DFT results

In0.375Al0.3125Ga0.3125As/indium phosphide interface, coherently strained to (110)-oriented InP by HSE06 + spin-orbit coupling -> band offset CBM(second layer) − CBM(first layer) -0.013 eV, band offset VBM(first layer) − VBM(second layer) 0.318 eV, computed energy gap of the first layer 1.079 eV, computed energy gap of the second layer 1.384 eV
InxGa1−xSb (x = 0.1875)/gallium antimonide interface, coherently strained to (001)-oriented GaSb by HSE06 + spin-orbit coupling -> band offset CBM(second layer) − CBM(first layer) 0.099 eV, band offset VBM(first layer) − VBM(second layer) 0.065 eV, computed energy gap of the first layer 0.425 eV, computed energy gap of the second layer 0.589 eV